{"formula": "Sr2NiRh", "sg": "Amm2", "xc": "r²SCAN + spin-orbit coupling", "magnetocrystalline anisotropy coefficient [MJ/m³]": 0.16, "MCA energy [meV per magnetic atom]": 0.054}